{"compound": "near-interface C dangling bond with three Si back-bonds at SiO₂ on both polar faces of 4H-SiC, in model 2", "system": "0.8 Å into the 4H-SiC from interface 2, the C face, (000-1), of 4H-SiC against SiO2, total charge 0, reaction: C• + H2 → C-H + H", "method": "RPBE", "remark": "one path at one site in one model; no saddle lies above both ends; the same calculation in HSE06 missed its lab check", "energy barrier from the initial state to the transition state [eV]": 0.00, "reverse barrier [eV]": 0.16}